First-principles data

Compound & Symmetry & Functional & Result \\
\hline
TaWMoP3 & P3m1 & r²SCAN+D3(BJ)+SOC & density of states within about 0.4 eV of the Fermi energy 0.400 states/eV per atom \\
In$_3$AlN$_4$ & No. 47 & PBE & bulk modulus K 176 GPa \\